First-principles data

θ-Al2O3, nearest-neighbor Si(Al)–Si(Al) pair, charge -1, spin 1/2, on the Al site with 4 O at a mean 1.77 Å and the Al site with 6 O at a mean 1.93 Å, about Cs symmetry, nucleus: Al with 6 O at 1.84 to 1.98 Å, 3.23 Å from the atom with the most spin, mean of 2 alike
functional: r2SCAN on HSE06 geometries
remark: this charge is never the stable one
quadrupole coupling eQVzz/h of ²⁷Al: -4.13 MHz
net spin on the atom (in its Voronoi cell): 0.012 electrons

wurtzite AlN, Cr(Al), charge 0, spin 3/2, about Cs symmetry, nucleus: Al with 4 N at 1.88 to 1.89 Å, 3.05 Å from the atom with the most spin
functional: HSE06 hybrid DFT
quadrupole coupling eQVzz/h of ²⁷Al: 2.10 MHz
field-gradient asymmetry η: 0.38
net spin on the atom (in its Voronoi cell): 0.003 electrons
net s spin on the atom (in its PAW sphere): 0.002 electrons
net p spin on the atom (in its PAW sphere): 0.002 electrons
net d spin on the atom (in its PAW sphere): 0.001 electrons